Zn2Cu4Y (space group I4/mmm, #139) by HSE06 => N(E) within ~0.2 eV of EF 0.398 states/eV per atom
Co4CaAs2, (100)-oriented film, about 14 Å thick (on the ordered crystal's own axes) by HSE06 => N(E) within ~0.2 eV of EF 0.187 states/eV per atom, spin polarization P close to the Fermi level 42.50 %, largest single-site spin moment (m_max) 1.958 μ_B
Ir5Mo(010) surface (space group C2/m, #12), 3.8 Å film by r²SCAN+D3(BJ)-ATM => N(E) within ~0.2 eV of EF 1.300 states/eV per atom
WTaS2Se2 (space group Cm, #8), 2D slab, 1 layer by TM => N(E) within ~0.2 eV of EF 0.472 states/eV per atom
AgCaSr(100) surface (space group I4mm, #107), 7.6 Å film by EV93 (remark: doubtful: the cells may differ in a second way, such as a distortion that only some of them made, so their differences needn't come from the stated change) => N(E) within ~0.2 eV of EF 0.839 states/eV per atom
V2NbC2(11-20) surface (space group R-3m, #166), 7.5 Å film by HSE06 => N(E) within ~0.2 eV of EF 0.249 states/eV per atom, spin polarization P close to the Fermi level 5.54 %, largest single-site spin moment (m_max) 1.081 μ_B
ZrNb2N (space group P4/nmm) by MS0 => N(E) within ~0.2 eV of EF 0.675 states/eV per atom
Co3FeGe (space group Cmcm, #63) by PBEsol => N(E) within ~0.2 eV of EF 0.705 states/eV per atom, spin polarization P close to the Fermi level -33.83 %, G_VRH 88.68 GPa, polycrystalline Young's modulus (Hill) 234.5 GPa, largest single-site spin moment (m_max) 2.687 μ_B, Poisson's ratio from the Hill-averaged bulk and shear moduli 0.322
InTi3S6 (space group R-3, #148) by r2SCAN => N(E) within ~0.2 eV of EF 0.415 states/eV per atom
BaPt2Al2 (space group P4/nmm), (100) surface, 8.9 Å film by r2SCAN (remark: doubtful) => N(E) within ~0.2 eV of EF 0.423 states/eV per atom
VNbHf2N4(010) surface (space group Cm, #8), 6.2 Å film by optPBE-vdW => N(E) within ~0.2 eV of EF 0.427 states/eV per atom
YMnFeSi2 (space group I-4m2), (100) surface, 5.8 Å film by mBEEF => N(E) within ~0.2 eV of EF 0.566 states/eV per atom, spin polarization P close to the Fermi level 8.15 %, largest single-site spin moment (m_max) 3.439 μ_B
Ru2ScKO6(100) surface (space group Imm2, #44), 8.4 Å film by PBEsol => N(E) within ~0.2 eV of EF 0.711 states/eV per atom, spin polarization P close to the Fermi level -9.20 %, largest single-site spin moment (m_max) 0.319 μ_B
PdScY(10-10) surface (space group P-62m, #189), 12.2 Å film by PBEsol => N(E) within ~0.2 eV of EF 1.342 states/eV per atom
CrW2, (101)-oriented film, about 12 Å thick ({310} on the underlying cubic axes), with Mo for the outermost W by rMS-RPBEl => N(E) within ~0.2 eV of EF 0.700 states/eV per atom
AgCu2Zn3 (space group P4/mmm), (110) surface, 8.0 Å film by HSE06 (remark: doubtful) => N(E) within ~0.2 eV of EF 0.332 states/eV per atom
Pd2CaSiP(100) surface (space group I4mm, #107), 4.1 Å film by LDA => N(E) within ~0.2 eV of EF 0.469 states/eV per atom
FeTaB4(11-20) surface (space group P6/mmm, #191), 9.3 Å film by r²SCAN+rVV10 (remark: doubtful: the cells may be in different spin or electronic states, so their differences needn't come from the stated change) => N(E) within ~0.2 eV of EF 0.462 states/eV per atom
ZnAgPdBa, (11-20)-oriented film, about 9 Å thick by r2SCAN => N(E) within ~0.2 eV of EF 0.337 states/eV per atom
Ga2NiCa (space group Cmcm, #63) by r²SCAN+SOC => N(E) within ~0.2 eV of EF 0.438 states/eV per atom
Pd4Au3Al (space group I4/mmm), (100) surface, 8.2 Å film by r²SCAN+D3(BJ) (remark: doubtful) => N(E) within ~0.2 eV of EF 0.241 states/eV per atom
GaNi2Si(110) surface (space group P4/mmm, #123), 3.9 Å film by PBEsol => N(E) within ~0.2 eV of EF 0.417 states/eV per atom
AlSc2Y(110) surface (space group P4mm, #99), 11.7 Å film by BEEF-vdW => N(E) within ~0.2 eV of EF 1.440 states/eV per atom
Sc4PdCu2Ga (space group R-3m), (10-10) surface, 4.0 Å film by GAM => N(E) within ~0.2 eV of EF 1.236 states/eV per atom
AgTaZr(100) surface (space group P4/nmm, #129), 8.5 Å film by PBEsol => N(E) within ~0.2 eV of EF 0.928 states/eV per atom
CaZnAl (space group Imm2) by EV93 => N(E) within ~0.2 eV of EF 0.422 states/eV per atom
Ni2Fe3 (space group Pmna, #53) by BEEF-vdW => N(E) within ~0.2 eV of EF 0.852 states/eV per atom, spin polarization P close to the Fermi level -63.90 %, largest single-site spin moment (m_max) 2.641 μ_B [experiment: Fe0.6Ni0.4 (alloy, Fm-3m): ordered moment = 2.44 μB (polycrystal, for Fe, 298 K, disordered, neutron scattering)]
Co2NbMg, (110)-oriented film, about 11 Å thick, with Ag for the outermost Mg by LDA => N(E) within ~0.2 eV of EF 0.854 states/eV per atom
Al2ZnPtY (space group I4mm, #107) by rev-vdW-DF2 => N(E) within ~0.2 eV of EF 0.504 states/eV per atom
Y5TeSe5(010) surface (space group C2/m, #12), 8.6 Å film by PBEsol => N(E) within ~0.2 eV of EF 0.364 states/eV per atom
GaRh2BaAs(100) surface (space group I4mm, #107), 8.4 Å film by r2SCAN => N(E) within ~0.2 eV of EF 0.526 states/eV per atom
Pt2Ni8Ga (space group C2/m), (100) surface, 12.3 Å film by HSEsol => N(E) within ~0.2 eV of EF 0.222 states/eV per atom, spin polarization P close to the Fermi level -8.27 %, largest single-site spin moment (m_max) 1.129 μ_B